DFT results

We ran HSE06@PBE on a (10-10) film of GaAs (about 10 Å thick, with N for the outermost As) and found that its ionization potential is 5.1 eV.
We ran HSE06@PBE on the ordered Si$_{0.5}$Sn$_{0.5}$ (110) surface in No. 216 (d$_{slab}$ = 8.6 Å, hydrogen termination) and found that its ionization potential is 4.9 eV.